DFT results

- monoclinic CaCdZnTe2Se [C2]: r2SCAN mean distance from the Ca site to its 4 nearest neighbours 2.974 Å